When Mn2PtAl (I4/mmm) is calculated with r2SCAN meta-GGA, the largest atomic magnetic moment is 3.80 μB, the μ0M is 0.00 T, the Fermi-level spin polarization magnitude is 0.00 % and the energy advantage of parallel spin alignment over the best alternative arrangement is -62 meV per magnetic atom.
We ran r2SCAN meta-GGA on Gd3Ni2Pb (Pnma) and found that its largest atomic magnetic moment is 7.17 μB, its μ0M is 1.80 T, its Fermi-level spin polarization magnitude is 19 % and its energy advantage of parallel spin alignment over the best alternative arrangement is 7 meV per magnetic atom.
We ran r2SCAN meta-GGA on SrN₂ (I4/mmm) and found that its largest atomic magnetic moment is 0.27 μB, its μ0M is 0.00 T and its energy advantage of parallel spin alignment over the best alternative arrangement is -65 meV per magnetic atom.
We ran r2SCAN+rVV10 on Cr₃OsO₆F₂ (P2₁2₁2) and found that its largest atomic magnetic moment is 2.33 μB, its μ0M is 0.57 T and its energy advantage of parallel spin alignment over the best alternative arrangement is -126 meV per magnetic atom.
We ran r2SCAN+rVV10 on MnGeS₃ (P1̄) and found that its largest atomic magnetic moment is 4.33 μB, its μ0M is 0.00 T and its energy advantage of parallel spin alignment over the best alternative arrangement is -87 meV per magnetic atom.
When Na₄Ni₅O₁₀ (P1̄) is calculated with HSE06 hybrid DFT, the largest atomic magnetic moment is 1.69 μB, the μ0M is 0.00 T and the energy advantage of parallel spin alignment over the best alternative arrangement is -3 meV per magnetic atom.
We ran r2SCAN meta-GGA on RuSi₂O₆ (P4₂/mnm) and found that its largest atomic magnetic moment is 1.08 μB, its μ0M is 0.00 T and its energy advantage of parallel spin alignment over the best alternative arrangement is -20 meV per magnetic atom.
When Mn₄GeSe₂ (C2/m) is calculated with r2SCAN meta-GGA, the largest atomic magnetic moment is 4.06 μB, the μ0M is 0.00 T and the energy advantage of parallel spin alignment over the best alternative arrangement is -313 meV per magnetic atom.
We ran r2SCAN+rVV10 on Co₂Sc₂Se₅ (Cm) and found that its largest atomic magnetic moment is 2.26 μB and its μ0M is 0.00 T.
When GdIn₂O₄ (C2/m) is calculated with r2SCAN meta-GGA, the largest atomic magnetic moment is 6.83 μB, the μ0M is 0.00 T and the energy advantage of parallel spin alignment over the best alternative arrangement is -2 meV per magnetic atom.
When BaNiTiO₄ (I4/mmm) is calculated with r2SCAN+U, the largest atomic magnetic moment is 1.64 μB, the μ0M is 0.00 T and the energy advantage of parallel spin alignment over the best alternative arrangement is -104 meV per magnetic atom.
When Sr₂GaOsO₆ (R3̄) is calculated with HSE06 hybrid DFT, the largest atomic magnetic moment is 1.32 μB, the μ0M is 0.15 T and the energy advantage of parallel spin alignment over the best alternative arrangement is -114.3 meV per magnetic atom.
When Ni₂SeS (P6̄m2) is calculated with r2SCAN+rVV10, the largest atomic magnetic moment is 1.16 μB and the μ0M is 0.00 T.
When LiMnMoO₄F (C2/c) is calculated with r2SCAN meta-GGA, the largest atomic magnetic moment is 3.99 μB, the μ0M is 0.00 T and the energy advantage of parallel spin alignment over the best alternative arrangement is -8 meV per magnetic atom.
We ran r2SCAN meta-GGA on VTcO3 (R3c) and found that its largest atomic magnetic moment is 1.42 μB, its μ0M is 0.00 T and its Fermi-level spin polarization magnitude is 100 %.
When Mn₂Au₃ (I4/mmm) is calculated with r2SCAN+rVV10, the largest atomic magnetic moment is 4.17 μB, the μ0M is 0.00 T, the Fermi-level spin polarization magnitude is 0.00 % and the energy advantage of parallel spin alignment over the best alternative arrangement is -93 meV per magnetic atom.